In3AuAg [P2/m, No. 10]
functional: r²SCAN
avg. NN distance at the Ag site (11 neighbors): 3.086 angstrom